Simulation summary

## gallogermanate bromide sodalite (Ga$_{3}$Na$_{4}$Ge$_{3}$O$_{12}$Br)
r2SCAN shifted to the HSE06 gap results
direct absorption onset at α = 10 μm⁻¹: 5.77 eV
α$_{direct}$ at λ = 589 nm: 0.00 per μm
ideal PCE at 0.5 μm absorber thickness (direct transitions only): 0.0 %

## Al$_{3}$CuCo$_{2}$Zr$_{3}$ (No. 189)
DFT (r2SCAN) results
density of states at the Fermi level: 0.23 per eV per atom

## Sr12Au6Al (Im-3)
DFT (r2SCAN) results
volume: 36.1 Å3/atom

## Sr2RhTeO6 (C2/m)
DFT (r2SCAN) results
ratio of bulk modulus to shear modulus: 2.47
longitudinal speed of sound: 5.61 km s⁻¹
transverse sound velocity: 2.87 km s⁻¹
average sound velocity: 3.22 km s⁻¹
Debye temperature: 400 K
κ$_{L}$,min: 1.1 W/mK

## Ga$_{2}$NbTi$_{3}$C$_{2}$ (No. 156)
DFT (r2SCAN) results
unscreened Drude plasma frequency ħω_p: 3.05 eV
smallest principal Drude plasma energy ħω_p: 2.29 eV
lowest plasmon energy: 17.00 eV
solar energy absorption of an opaque layer: 48 %
light transmittance τ$_{v}$ of a 10 nm layer: 23 %
hyperbolic window width: 0.00 eV

## ZnH$_{2}$P$_{2}$O$_{7}$ (No. 15)
DFT (r2SCAN) results
b-axis electron effective mass: 0.46 m₀
m$_{e}$* at 16° from a: 0.47 m₀
electron effective mass at 16° from c*: 0.49 m₀

## PtNaRbP$_{2}$ (No. 63)
r2SCAN shifted to the HSE06 gap results
long-wavelength index of refraction: 3.04
electronic dielectric constant: 9.25
refractive index at 589 nm: 3.69
static electronic birefringence: 0.998
double refraction for 589 nm light: 1.174
direct absorption onset at α = 1 μm⁻¹: 1.22 eV

## Ce2UNpN6 (P21/c)
DFT (r2SCAN) results
first-neighbor distance r(Np–N): 2.08 Å
first-neighbor distance r(U–N): 2.10 Å
first-neighbor distance r(Ce–N): 2.42 Å

## Bi$_{2}$PtTi$_{4}$ (No. 140)
DFT (r2SCAN) results
saturation magnetic polarisation J$_{s}$: 0.32 T
spin polarization at the Fermi level: 98 %

## CsTlAgTe2 (C2/m)
r2SCAN+rVV10 results
Cs 5p orbital occupancy per atom: 6.0
Cs 5p-band center vs. E$_{F}$ (occupied states): -9.33 eV
Tl 6s orbital occupancy per atom: 1.6
Tl 6s-band center vs. E$_{F}$ (occupied states): -5.91 eV
Tl 6p orbital occupancy per atom: 1.5
Ag 4d orbital occupancy per atom: 9.9

## C$_{13}$H$_{9}$BrF$_{5}$N (No. 7)
r2SCAN+rVV10 results
average partial charge on carbon by Bader partitioning: 0.28 e
average partial charge on hydrogen by Bader partitioning: 0.17 e
average partial charge on nitrogen by Bader partitioning: -1.14 e
average partial charge on bromine by Bader partitioning: -0.71 e
average partial charge on fluorine by Bader partitioning: -0.68 e

## InSiPo (No. 166)
hybrid DFT (HSE06) results
calculated bandgap energy: 0.49 eV